DFT results

Na3(SO4)Br (R3m) | PBE | theoretical E_gap 4.56 eV